Relaxed structures from a DFT study of these cases:
- a 2-atom Ru cluster on α-cristobalite SiO2(101) with 4.9 Cl per nm²
- a single Ru adatom on α-cristobalite SiO2(101) with 4.9 Cl per nm²
- a 3-atom Ru cluster on α-cristobalite SiO2(101) with 4.9 Cl per nm²
- a 4-atom Ru cluster on α-cristobalite SiO2(101) with 4.9 Cl per nm²
- a 5-atom Ru cluster on α-cristobalite SiO2(101) with 4.9 Cl per nm²
- a 6-atom Ru cluster on α-cristobalite SiO2(101) with 4.9 Cl per nm²

They can include metastable forms and reference structures, such as a clean host or a free molecule. Learned potentials proposed many of the starting structures, and made any amorphous part.

A slab (Cl8H8O56Ru2Si32, net moment 4 μB), relaxed in r2SCAN+rVV10 with the first 40 atoms held:
106
Lattice="12.8567 0 0 -2.0524 12.6918 0 0 0 27.2" pbc="T T F"
H 7.08 2.814 2
H 3.353 5.987 2
H -0.375 9.16 2
H 8.755 12.333 2
H 1.73 0.184 2.474
H 10.859 3.357 2.474
H 7.132 6.53 2.474
H 3.405 9.703 2.474
O 5.86 1.102 3.332
O 2.133 4.275 3.332
O 11.262 7.448 3.332
O 7.535 10.621 3.332
Si 6.589 2.542 3.355
Si 2.862 5.715 3.355
Si -0.866 8.888 3.355
Si 8.264 12.061 3.355
Si 2.254 0.294 3.843
O 9.267 0.518 3.774
Si 11.383 3.467 3.843
O 5.539 3.691 3.774
Si 7.656 6.64 3.843
O 1.812 6.864 3.774
Si 3.929 9.813 3.843
O 10.941 10.037 3.774
O 0 2.816 3.898
O 9.129 5.989 3.898
O 5.402 9.162 3.898
O 1.675 12.335 3.898
Si 5.232 0.017 4.345
O 2.383 1.84 4.29
Si 1.505 3.19 4.345
O 11.512 5.013 4.29
Si 10.634 6.363 4.345
O 7.785 8.186 4.29
Si 6.907 9.536 4.345
O 4.058 11.359 4.29
O 7.806 2.578 4.414
O 4.078 5.75 4.414
O 0.351 8.923 4.414
O 9.48 12.096 4.414
Si 9.104 1.719 4.843
Si 5.376 4.892 4.841
Si 1.649 8.065 4.844
Si 10.778 11.238 4.843
O 10.406 2.676 4.865
O 6.68 5.846 4.865
O 2.952 9.02 4.864
O -0.775 12.193 4.864
O 5.263 0.644 5.835
O 1.541 3.823 5.832
O 10.667 6.996 5.833
O 6.939 10.163 5.834
O 8.909 1.122 6.328
O 5.176 4.288 6.322
O 1.452 7.46 6.324
O 10.581 10.632 6.323
Si 1.049 3.559 7.345
Si 10.179 6.74 7.346
Si 4.777 0.388 7.352
O 0.321 2.12 7.375
O 9.446 5.299 7.383
O 5.721 8.47 7.398
Si 6.448 9.909 7.35
O 1.996 11.641 7.401
O 11.052 0.624 7.797
Si 9.574 1.266 7.793
O 3.735 1.541 7.784
O 7.312 3.791 7.795
Si 5.834 4.45 7.788
O 0.004 4.708 7.78
O 3.594 6.963 7.795
Si 2.118 7.618 7.789
O 9.134 7.884 7.79
O -0.132 10.136 7.788
Si -1.606 10.793 7.785
O 5.408 11.062 7.782
O 9.714 2.829 8.203
O 5.992 6.003 8.193
O 2.262 9.172 8.196
O -1.46 12.348 8.188
Si 12.541 0.979 8.316
Si 8.8 4.144 8.288
Si 5.076 7.322 8.323
Si 1.349 10.492 8.323
O 6.031 0.46 8.363
O 2.298 3.625 8.364
O 11.429 6.795 8.363
O 7.705 9.976 8.361
O 8.624 0.507 8.842
Si 3.575 2.759 8.836
O 4.894 3.686 8.843
Si -0.149 5.928 8.831
O 1.171 6.85 8.841
Si 8.981 9.112 8.833
O 10.305 10.028 8.839
Si 5.249 12.277 8.84
Cl 12.483 1.599 10.236
Cl 8.739 4.773 10.237
Cl 1.267 11.091 10.25
Cl 5.006 7.918 10.251
Cl 3.301 2.078 10.709
Cl -0.444 5.24 10.702
Cl 8.7 8.433 10.708
Cl 4.957 11.583 10.702
Ru 9.384 2.484 11.679
Ru 9.62 1.018 13.171

A slab (Cl8H8O56Ru2Si32, net moment 4 μB), relaxed in r2SCAN+rVV10 with the first 40 atoms held:
106
Lattice="12.8567 0 0 -2.0524 12.6918 0 0 0 27.2" pbc="T T F"
H 7.08 2.814 2
H 3.353 5.987 2
H -0.375 9.16 2
H 8.755 12.333 2
H 1.73 0.184 2.474
H 10.859 3.357 2.474
H 7.132 6.53 2.474
H 3.405 9.703 2.474
O 5.86 1.102 3.332
O 2.133 4.275 3.332
O 11.262 7.448 3.332
O 7.535 10.621 3.332
Si 6.589 2.542 3.355
Si 2.862 5.715 3.355
Si -0.866 8.888 3.355
Si 8.264 12.061 3.355
Si 2.254 0.294 3.843
O 9.267 0.518 3.774
Si 11.383 3.467 3.843
O 5.539 3.691 3.774
Si 7.656 6.64 3.843
O 1.812 6.864 3.774
Si 3.929 9.813 3.843
O 10.941 10.037 3.774
O 0 2.816 3.898
O 9.129 5.989 3.898
O 5.402 9.162 3.898
O 1.675 12.335 3.898
Si 5.232 0.017 4.345
O 2.383 1.84 4.29
Si 1.505 3.19 4.345
O 11.512 5.013 4.29
Si 10.634 6.363 4.345
O 7.785 8.186 4.29
Si 6.907 9.536 4.345
O 4.058 11.359 4.29
O 7.806 2.578 4.414
O 4.078 5.75 4.414
O 0.351 8.923 4.414
O 9.48 12.096 4.414
Si 9.103 1.718 4.844
Si 5.376 4.892 4.843
Si 1.649 8.065 4.843
Si 10.777 11.238 4.841
O 10.407 2.674 4.865
O 6.679 5.847 4.864
O 2.951 9.023 4.865
O -0.774 12.192 4.865
O 5.266 0.649 5.833
O 1.536 3.817 5.835
O 10.666 6.99 5.835
O 6.944 10.17 5.831
O 8.907 1.114 6.325
O 5.179 4.286 6.323
O 1.454 7.469 6.327
O 10.578 10.634 6.322
Si 4.78 0.394 7.347
Si 6.454 9.904 7.345
O 0.324 2.122 7.4
Si 1.049 3.563 7.352
O 9.457 5.292 7.4
Si 10.182 6.732 7.352
O 5.726 8.465 7.373
O 1.996 11.644 7.386
O 11.051 0.617 7.792
Si 9.574 1.271 7.789
O 3.735 1.537 7.79
O 7.326 3.79 7.785
Si 5.851 4.447 7.785
O 0.009 4.713 7.788
O 3.6 6.969 7.791
Si 2.122 7.613 7.791
O 9.139 7.883 7.786
O -0.14 10.136 7.789
Si -1.618 10.794 7.786
O 5.408 11.052 7.782
O 9.719 2.824 8.198
O 5.997 6.002 8.187
O 2.262 9.174 8.204
O -1.461 12.347 8.194
Si 12.533 0.975 8.323
Si 8.806 4.145 8.322
Si 5.088 7.324 8.313
Si 1.347 10.489 8.288
O 6.031 0.45 8.361
O 2.308 3.632 8.359
O 11.438 6.805 8.362
O 7.704 9.97 8.362
O 8.63 0.5 8.841
Si 3.583 2.766 8.834
O 4.907 3.68 8.839
Si -0.148 5.932 8.842
O 1.175 6.853 8.842
Si 8.98 9.103 8.836
O 10.3 10.028 8.842
Si 5.256 12.273 8.832
Cl 8.724 4.746 10.249
Cl 5.022 7.944 10.233
Cl 1.277 11.111 10.239
Cl 12.46 1.572 10.251
Cl 3.299 2.086 10.708
Cl -0.435 5.252 10.71
Cl 8.702 8.425 10.71
Cl 4.957 11.585 10.702
Ru 2.031 8.9 11.75
Ru 2.388 7.577 13.349

A slab (Cl8H8O56Ru2Si32, net moment 4 μB), relaxed in r2SCAN+rVV10 with the first 40 atoms held:
106
Lattice="12.8567 0 0 -2.0524 12.6918 0 0 0 27.2" pbc="T T F"
H 7.08 2.814 2
H 3.353 5.987 2
H -0.375 9.16 2
H 8.755 12.333 2
H 1.73 0.184 2.474
H 10.859 3.357 2.474
H 7.132 6.53 2.474
H 3.405 9.703 2.474
O 5.86 1.102 3.332
O 2.133 4.275 3.332
O 11.262 7.448 3.332
O 7.535 10.621 3.332
Si 6.589 2.542 3.355
Si 2.862 5.715 3.355
Si -0.866 8.888 3.355
Si 8.264 12.061 3.355
Si 2.254 0.294 3.843
O 9.267 0.518 3.774
Si 11.383 3.467 3.843
O 5.539 3.691 3.774
Si 7.656 6.64 3.843
O 1.812 6.864 3.774
Si 3.929 9.813 3.843
O 10.941 10.037 3.774
O 0 2.816 3.898
O 9.129 5.989 3.898
O 5.402 9.162 3.898
O 1.675 12.335 3.898
Si 5.232 0.017 4.345
O 2.383 1.84 4.29
Si 1.505 3.19 4.345
O 11.512 5.013 4.29
Si 10.634 6.363 4.345
O 7.785 8.186 4.29
Si 6.907 9.536 4.345
O 4.058 11.359 4.29
O 7.806 2.578 4.414
O 4.078 5.75 4.414
O 0.351 8.923 4.414
O 9.48 12.096 4.414
Si 9.104 1.718 4.843
Si 5.375 4.892 4.842
Si 1.649 8.064 4.844
Si 10.778 11.238 4.843
O 10.406 2.676 4.866
O 6.681 5.846 4.866
O 2.953 9.02 4.866
O -0.775 12.193 4.865
O 5.263 0.644 5.835
O 1.541 3.825 5.832
O 10.666 6.995 5.834
O 6.94 10.163 5.835
O 8.91 1.116 6.326
O 5.175 4.287 6.322
O 1.451 7.458 6.325
O 10.579 10.631 6.323
Si 1.046 3.558 7.344
Si 10.177 6.743 7.348
Si 4.774 0.387 7.352
O 0.317 2.118 7.365
O 9.44 5.303 7.384
O 5.719 8.471 7.398
Si 6.447 9.911 7.351
O 1.995 11.639 7.397
O 11.053 0.618 7.797
Si 9.575 1.263 7.793
O 3.73 1.54 7.782
O 7.312 3.788 7.793
Si 5.833 4.448 7.788
O -0.001 4.707 7.779
O 3.594 6.96 7.792
Si 2.117 7.616 7.79
O 9.132 7.888 7.787
O -0.132 10.132 7.783
Si -1.607 10.792 7.785
O 5.405 11.065 7.777
O 9.719 2.828 8.192
O 5.994 6.003 8.191
O 2.263 9.171 8.196
O -1.457 12.348 8.185
Si 12.542 0.978 8.313
Si 8.801 4.142 8.287
Si 5.076 7.321 8.323
Si 1.348 10.49 8.322
O 6.028 0.461 8.364
O 2.294 3.623 8.365
O 11.427 6.796 8.364
O 7.703 9.979 8.363
O 8.621 0.507 8.841
Si 3.572 2.756 8.838
O 4.89 3.685 8.841
Si -0.152 5.925 8.834
O 1.169 6.847 8.841
Si 8.979 9.113 8.836
O 10.304 10.028 8.84
Si 5.246 12.276 8.84
Cl 12.491 1.606 10.231
Cl 8.742 4.763 10.24
Cl 1.261 11.091 10.249
Cl 5.003 7.914 10.253
Cl 3.303 2.076 10.712
Cl -0.444 5.238 10.705
Cl 8.699 8.428 10.71
Cl 4.954 11.574 10.7
Ru 9.388 2.471 11.672
Ru 9.57 0.974 13.137

A slab (Cl8H8O56Ru2Si32, net moment 4 μB), relaxed in r2SCAN+rVV10 with the first 40 atoms held:
106
Lattice="12.8567 0 0 -2.0524 12.6918 0 0 0 27.2" pbc="T T F"
H 7.08 2.814 2
H 3.353 5.987 2
H -0.375 9.16 2
H 8.755 12.333 2
H 1.73 0.184 2.474
H 10.859 3.357 2.474
H 7.132 6.53 2.474
H 3.405 9.703 2.474
O 5.86 1.102 3.332
O 2.133 4.275 3.332
O 11.262 7.448 3.332
O 7.535 10.621 3.332
Si 6.589 2.542 3.355
Si 2.862 5.715 3.355
Si -0.866 8.888 3.355
Si 8.264 12.061 3.355
Si 2.254 0.294 3.843
O 9.267 0.518 3.774
Si 11.383 3.467 3.843
O 5.539 3.691 3.774
Si 7.656 6.64 3.843
O 1.812 6.864 3.774
Si 3.929 9.813 3.843
O 10.941 10.037 3.774
O 0 2.816 3.898
O 9.129 5.989 3.898
O 5.402 9.162 3.898
O 1.675 12.335 3.898
Si 5.232 0.017 4.345
O 2.383 1.84 4.29
Si 1.505 3.19 4.345
O 11.512 5.013 4.29
Si 10.634 6.363 4.345
O 7.785 8.186 4.29
Si 6.907 9.536 4.345
O 4.058 11.359 4.29
O 7.806 2.578 4.414
O 4.078 5.75 4.414
O 0.351 8.923 4.414
O 9.48 12.096 4.414
Si 9.103 1.719 4.844
Si 5.376 4.892 4.844
Si 1.649 8.064 4.843
Si 10.778 11.238 4.842
O 10.408 2.674 4.866
O 6.68 5.847 4.865
O 2.951 9.022 4.866
O -0.774 12.192 4.866
O 5.264 0.648 5.834
O 1.538 3.815 5.835
O 10.663 6.99 5.835
O 6.943 10.172 5.832
O 8.902 1.113 6.324
O 5.175 4.288 6.324
O 1.458 7.46 6.325
O 10.581 10.633 6.323
Si 4.77 0.403 7.348
Si 6.439 9.905 7.342
O 0.311 2.131 7.405
Si 1.041 3.57 7.351
O 9.442 5.295 7.396
Si 10.168 6.735 7.35
O 5.705 8.467 7.356
O 1.972 11.659 7.389
O 11.044 0.616 7.794
Si 9.567 1.271 7.789
O 3.731 1.556 7.781
O 7.316 3.787 7.789
Si 5.844 4.451 7.788
O 0 4.728 7.767
O 3.592 6.961 7.811
Si 2.116 7.612 7.793
O 9.125 7.889 7.777
O -0.147 10.136 7.813
Si -1.625 10.797 7.792
O 5.393 11.055 7.777
O 9.712 2.825 8.198
O 5.997 6.008 8.186
O 2.264 9.179 8.183
O -1.464 12.352 8.193
Si 12.525 0.978 8.325
Si 8.798 4.146 8.323
Si 5.084 7.328 8.312
Si 1.346 10.491 8.292
O 6.018 0.452 8.368
O 2.294 3.64 8.367
O 11.418 6.808 8.367
O 7.682 9.963 8.369
O 8.618 0.502 8.839
Si 3.572 2.775 8.836
O 4.895 3.694 8.845
Si -0.164 5.935 8.835
O 1.155 6.862 8.839
Si 8.965 9.102 8.837
O 10.279 10.038 8.84
Si 5.245 12.273 8.833
Cl 8.712 4.747 10.249
Cl 5.048 7.967 10.229
Cl 1.314 11.101 10.249
Cl 12.449 1.562 10.258
Cl 3.293 2.077 10.705
Cl -0.456 5.213 10.69
Cl 8.706 8.419 10.711
Cl 4.96 11.588 10.707
Ru 2.005 8.754 11.593
Ru 1.959 7.152 12.955

A slab (Cl8H8O56Ru2Si32), relaxed in PBEsol with the first 40 atoms held:
106
Lattice="12.8567 0 0 -2.0524 12.6918 0 0 0 27.2" pbc="T T F"
H 7.08 2.814 2
H 3.353 5.987 2
H -0.375 9.16 2
H 8.755 12.333 2
H 1.73 0.184 2.474
H 10.859 3.357 2.474
H 7.132 6.53 2.474
H 3.405 9.703 2.474
O 5.86 1.102 3.332
O 2.133 4.275 3.332
O 11.262 7.448 3.332
O 7.535 10.621 3.332
Si 6.589 2.542 3.355
Si 2.862 5.715 3.355
Si -0.866 8.888 3.355
Si 8.264 12.061 3.355
Si 2.254 0.294 3.843
O 9.267 0.518 3.774
Si 11.383 3.467 3.843
O 5.539 3.691 3.774
Si 7.656 6.64 3.843
O 1.812 6.864 3.774
Si 3.929 9.813 3.843
O 10.941 10.037 3.774
O 0 2.816 3.898
O 9.129 5.989 3.898
O 5.402 9.162 3.898
O 1.675 12.335 3.898
Si 5.232 0.017 4.345
O 2.383 1.84 4.29
Si 1.505 3.19 4.345
O 11.512 5.013 4.29
Si 10.634 6.363 4.345
O 7.785 8.186 4.29
Si 6.907 9.536 4.345
O 4.058 11.359 4.29
O 7.806 2.578 4.414
O 4.078 5.75 4.414
O 0.351 8.923 4.414
O 9.48 12.096 4.414
Si 9.101 1.709 4.843
O 10.405 2.669 4.87
Si 5.381 4.893 4.858
O 6.689 5.851 4.883
Si 1.653 8.066 4.855
O 2.961 9.022 4.881
Si 10.783 11.241 4.868
O -0.763 12.192 4.875
O 5.273 0.659 5.838
O 1.514 3.812 5.844
O 6.944 10.168 5.845
O 10.649 6.936 5.865
O 8.878 1.032 6.299
O 5.223 4.324 6.371
O 1.462 7.491 6.358
O 10.618 10.682 6.379
Si 4.792 0.516 7.376
Si 1.026 3.655 7.387
Si 10.203 6.903 7.415
Si 6.487 10.036 7.389
O 2.014 11.78 7.542
O 11.131 0.636 7.619
O 0.279 2.258 7.596
O 5.704 8.634 7.556
Si 9.706 1.368 7.66
O 3.781 1.72 7.749
O 9.797 3.004 7.658
O 0.028 4.893 7.739
O 9.223 8.154 7.7
O 9.343 5.571 7.757
O 3.62 7.045 7.832
Si 2.143 7.715 7.817
Si -1.57 10.952 7.847
O 5.493 11.267 7.769
Si 5.847 4.557 7.854
O -0.107 10.237 7.875
O 7.32 3.872 7.956
O 6.034 6.125 8.216
O 2.315 9.283 8.185
O -1.388 12.504 8.224
Si 8.868 4.149 8.288
O 6.076 0.648 8.376
O 2.321 3.812 8.361
O 11.481 6.99 8.4
Si 5.082 7.421 8.417
O 7.737 10.159 8.411
Si 1.376 10.583 8.419
Si 12.478 1.066 8.538
Si 3.565 2.902 8.845
Si -0.116 6.066 8.847
Si 9.032 9.286 8.849
Si 5.302 12.47 8.826
O 8.686 0.772 8.856
O 4.89 3.837 8.936
O 1.211 6.99 8.922
O 10.335 10.225 8.949
Ru 9.962 1.675 10.406
Cl 9.124 3.937 10.373
Cl 4.976 7.91 10.379
Cl 1.351 11.064 10.384
Cl 3.214 2.141 10.681
Cl -0.424 5.312 10.698
Cl 8.716 8.435 10.658
Cl 5.119 11.836 10.736
Ru 11.946 1.392 10.796
Cl 0.299 0.853 12.558

A slab (Cl8H8O56Ru2Si32, net moment 4 μB), relaxed in rev-vdW-DF2 with the first 40 atoms held:
106
Lattice="12.8567 0 0 -2.0524 12.6918 0 0 0 27.2" pbc="T T F"
H 7.08 2.814 2
H 3.353 5.987 2
H -0.375 9.16 2
H 8.755 12.333 2
H 1.73 0.184 2.474
H 10.859 3.357 2.474
H 7.132 6.53 2.474
H 3.405 9.703 2.474
O 5.86 1.102 3.332
O 2.133 4.275 3.332
O 11.262 7.448 3.332
O 7.535 10.621 3.332
Si 6.589 2.542 3.355
Si 2.862 5.715 3.355
Si -0.866 8.888 3.355
Si 8.264 12.061 3.355
Si 2.254 0.294 3.843
O 9.267 0.518 3.774
Si 11.383 3.467 3.843
O 5.539 3.691 3.774
Si 7.656 6.64 3.843
O 1.812 6.864 3.774
Si 3.929 9.813 3.843
O 10.941 10.037 3.774
O 0 2.816 3.898
O 9.129 5.989 3.898
O 5.402 9.162 3.898
O 1.675 12.335 3.898
Si 5.232 0.017 4.345
O 2.383 1.84 4.29
Si 1.505 3.19 4.345
O 11.512 5.013 4.29
Si 10.634 6.363 4.345
O 7.785 8.186 4.29
Si 6.907 9.536 4.345
O 4.058 11.359 4.29
O 7.806 2.578 4.414
O 4.078 5.75 4.414
O 0.351 8.923 4.414
O 9.48 12.096 4.414
Si 9.107 1.717 4.858
O 10.416 2.677 4.892
Si 5.377 4.888 4.861
O 6.687 5.848 4.892
Si 1.65 8.06 4.861
O 2.96 9.022 4.892
Si 10.779 11.234 4.863
O -0.766 12.194 4.891
O 10.664 6.995 5.846
O 6.932 10.171 5.848
O 5.266 0.649 5.85
O 1.532 3.815 5.852
O 8.911 1.098 6.344
O 5.169 4.27 6.346
O 1.442 7.437 6.344
O 10.57 10.624 6.352
Si 4.732 0.37 7.357
O 0.315 2.087 7.418
Si 1.029 3.546 7.374
O 9.437 5.281 7.415
Si 10.157 6.736 7.367
O 5.719 8.43 7.392
Si 6.44 9.883 7.369
O 1.96 11.609 7.371
O 11.056 0.575 7.843
Si 9.585 1.262 7.816
O 3.676 1.521 7.796
O 7.329 3.73 7.81
Si 5.853 4.412 7.817
O -0.036 4.692 7.814
O 3.6 6.9 7.813
Si 2.126 7.584 7.814
O 9.089 7.88 7.792
O -0.133 10.064 7.818
Si -1.607 10.751 7.826
O 5.356 11.016 7.82
O 9.761 2.819 8.232
O 6.024 5.971 8.243
O 2.305 9.149 8.22
O -1.411 12.316 8.242
Si 1.355 10.456 8.339
O 5.962 0.425 8.424
Si 12.548 0.929 8.375
O 2.279 3.633 8.413
Si 8.808 4.127 8.362
O 11.414 6.818 8.396
Si 5.085 7.288 8.352
O 7.681 9.976 8.41
Si 5.218 12.263 8.846
O 8.584 0.513 8.853
Si 3.557 2.741 8.872
O 4.9 3.647 8.879
Si -0.174 5.925 8.873
O 1.171 6.833 8.884
Si 8.957 9.086 8.887
O 10.31 9.978 8.886
Cl -0.272 1.722 10.305
Cl 8.711 4.71 10.303
Cl 4.999 7.923 10.281
Cl 1.306 11.082 10.274
Cl 8.681 8.347 10.748
Cl 3.299 2.05 10.76
Cl -0.465 5.262 10.766
Cl 5.017 11.632 10.796
Ru 7.627 12.367 11.37
Ru 9.765 12.432 11.38

A slab (Cl8H8O56Ru2Si32, net moment 4 μB), relaxed in PBEsol with the first 40 atoms held:
106
Lattice="12.8567 0 0 -2.0524 12.6918 0 0 0 27.2" pbc="T T F"
H 7.08 2.814 2
H 3.353 5.987 2
H -0.375 9.16 2
H 8.755 12.333 2
H 1.73 0.184 2.474
H 10.859 3.357 2.474
H 7.132 6.53 2.474
H 3.405 9.703 2.474
O 5.86 1.102 3.332
O 2.133 4.275 3.332
O 11.262 7.448 3.332
O 7.535 10.621 3.332
Si 6.589 2.542 3.355
Si 2.862 5.715 3.355
Si -0.866 8.888 3.355
Si 8.264 12.061 3.355
Si 2.254 0.294 3.843
O 9.267 0.518 3.774
Si 11.383 3.467 3.843
O 5.539 3.691 3.774
Si 7.656 6.64 3.843
O 1.812 6.864 3.774
Si 3.929 9.813 3.843
O 10.941 10.037 3.774
O 0 2.816 3.898
O 9.129 5.989 3.898
O 5.402 9.162 3.898
O 1.675 12.335 3.898
Si 5.232 0.017 4.345
O 2.383 1.84 4.29
Si 1.505 3.19 4.345
O 11.512 5.013 4.29
Si 10.634 6.363 4.345
O 7.785 8.186 4.29
Si 6.907 9.536 4.345
O 4.058 11.359 4.29
O 7.806 2.578 4.414
O 4.078 5.75 4.414
O 0.351 8.923 4.414
O 9.48 12.096 4.414
Si 9.107 1.718 4.856
O 10.414 2.675 4.883
Si 5.379 4.891 4.857
O 6.686 5.849 4.882
Si 1.652 8.064 4.855
O 2.958 9.024 4.883
Si 10.781 11.237 4.856
O -0.768 12.194 4.883
O 5.263 0.638 5.848
O 1.534 3.809 5.848
O 10.663 6.983 5.848
O 6.937 10.161 5.846
O 8.906 1.119 6.347
O 5.179 4.294 6.349
O 1.45 7.468 6.346
O 10.588 10.639 6.349
Si 4.769 0.399 7.371
O 0.306 2.126 7.439
Si 1.039 3.567 7.372
O 9.435 5.296 7.433
Si 10.17 6.736 7.373
O 5.698 8.468 7.413
Si 6.437 9.906 7.367
O 1.966 11.654 7.43
O 11.043 0.604 7.837
Si 9.568 1.278 7.823
O 3.721 1.558 7.793
O 7.315 3.778 7.838
Si 5.843 4.456 7.824
O -0.009 4.728 7.791
O 3.589 6.946 7.832
Si 2.115 7.615 7.821
O 9.122 7.898 7.794
Si -1.625 10.802 7.83
O 5.387 11.066 7.792
O -0.149 10.122 7.868
O 9.728 2.833 8.245
O 6.005 6.012 8.245
O 2.278 9.18 8.235
O -1.452 12.357 8.249
O 6.014 0.466 8.403
Si 12.523 0.981 8.382
O 2.291 3.652 8.398
Si 8.798 4.151 8.379
O 11.419 6.82 8.401
Si 5.071 7.327 8.374
O 7.682 9.984 8.4
Si 1.346 10.489 8.354
O 8.619 0.513 8.885
Si 3.568 2.772 8.865
O 4.894 3.696 8.889
Si -0.163 5.935 8.871
O 1.162 6.864 8.884
Si 8.961 9.105 8.869
O 10.28 10.044 8.89
Si 5.243 12.277 8.866
Cl 12.451 1.57 10.315
Cl 8.729 4.745 10.311
Cl 4.987 7.938 10.299
Cl 1.321 11.107 10.319
Cl 3.283 2.074 10.738
Cl -0.447 5.234 10.739
Cl 8.684 8.415 10.743
Cl 4.957 11.587 10.741
Ru 1.798 8.988 11.875
Ru 1.822 7.42 13.227

A slab (Cl8H8O56Ru2Si32, net moment 4 μB), relaxed in rev-vdW-DF2 with the first 40 atoms held:
106
Lattice="12.8567 0 0 -2.0524 12.6918 0 0 0 27.2" pbc="T T F"
H 7.08 2.814 2
H 3.353 5.987 2
H -0.375 9.16 2
H 8.755 12.333 2
H 1.73 0.184 2.474
H 10.859 3.357 2.474
H 7.132 6.53 2.474
H 3.405 9.703 2.474
O 5.86 1.102 3.332
O 2.133 4.275 3.332
O 11.262 7.448 3.332
O 7.535 10.621 3.332
Si 6.589 2.542 3.355
Si 2.862 5.715 3.355
Si -0.866 8.888 3.355
Si 8.264 12.061 3.355
Si 2.254 0.294 3.843
O 9.267 0.518 3.774
Si 11.383 3.467 3.843
O 5.539 3.691 3.774
Si 7.656 6.64 3.843
O 1.812 6.864 3.774
Si 3.929 9.813 3.843
O 10.941 10.037 3.774
O 0 2.816 3.898
O 9.129 5.989 3.898
O 5.402 9.162 3.898
O 1.675 12.335 3.898
Si 5.232 0.017 4.345
O 2.383 1.84 4.29
Si 1.505 3.19 4.345
O 11.512 5.013 4.29
Si 10.634 6.363 4.345
O 7.785 8.186 4.29
Si 6.907 9.536 4.345
O 4.058 11.359 4.29
O 7.806 2.578 4.414
O 4.078 5.75 4.414
O 0.351 8.923 4.414
O 9.48 12.096 4.414
Si 9.104 1.715 4.862
O 10.415 2.675 4.892
Si 5.377 4.888 4.861
O 6.687 5.848 4.891
Si 1.65 8.061 4.862
O 2.96 9.023 4.892
Si 10.779 11.234 4.861
O -0.766 12.193 4.892
O 5.265 0.656 5.845
O 1.539 3.82 5.847
O 10.664 6.995 5.848
O 6.941 10.172 5.847
O 8.895 1.098 6.348
O 5.167 4.27 6.347
O 10.572 10.616 6.347
O 1.443 7.453 6.353
Si 4.758 0.402 7.365
O 0.303 2.121 7.425
Si 1.03 3.572 7.368
O 9.434 5.29 7.421
Si 10.159 6.741 7.371
O 5.699 8.461 7.4
Si 6.43 9.91 7.366
O 1.971 11.641 7.396
O 11.05 0.569 7.819
Si 9.575 1.254 7.819
O 3.696 1.55 7.8
O 7.323 3.74 7.814
Si 5.851 4.429 7.816
O -0.031 4.73 7.779
O 3.595 6.918 7.829
Si 2.12 7.596 7.827
O 9.099 7.897 7.794
O -0.141 10.087 7.835
Si -1.616 10.778 7.821
O 5.367 11.063 7.791
O 9.752 2.817 8.226
O 6.03 5.993 8.217
O 2.294 9.166 8.238
O -1.427 12.34 8.222
Si 1.353 10.477 8.33
O 6 0.471 8.409
Si 12.534 0.958 8.362
O 2.278 3.659 8.406
Si 8.806 4.128 8.36
O 11.407 6.831 8.408
Si 5.086 7.305 8.358
O 7.671 9.992 8.412
O 8.618 0.504 8.889
Si 3.556 2.771 8.873
O 4.895 3.684 8.891
Si -0.177 5.932 8.872
O 1.16 6.851 8.894
Si 8.953 9.107 8.877
O 10.284 10.035 8.894
Si 5.23 12.276 8.871
Cl 12.447 1.535 10.308
Cl 8.712 4.718 10.302
Cl 5.016 7.906 10.295
Cl 1.29 11.136 10.284
Cl -0.475 5.196 10.732
Cl 3.271 2.077 10.756
Cl 8.684 8.407 10.757
Cl 4.944 11.576 10.751
Ru 1.621 8.91 11.962
Ru 1.694 7.306 13.29
